Within DSH, monoclinic Zn₅S₃Te₂ in C2, No. 5 is found to have a computed lowest direct bandgap of 2.877 eV.
Within PET-OMAD-S (machine-learned potential), orthorhombic VW₂Si₆ in Fmmm, No. 69 is found to have a minimum optical phonon frequency ω_min at the Γ point (imaginary modes negative) of 139.4 cm⁻¹.
rhombohedral GaY₂C in R3̄m, No. 166 was studied in PET-OMat-S (machine-learned potential), where its Hill shear modulus equals 40.37 GPa, its modulus of elasticity (Hill average) equals 100.3 GPa, its elastic stiffness constant C11 equals 138.3 GPa, its elastic stiffness constant C12 equals 38.66 GPa, its elastic stiffness constant C13 equals 30.89 GPa and its elastic stiffness constant C33 equals 110.4 GPa.
Within TASK, monoclinic AlCsS₂ in C2/c, No. 15 (uniaxial strain ε = +0.8% along [010]) is found to have a computed E_g of 5.6 eV.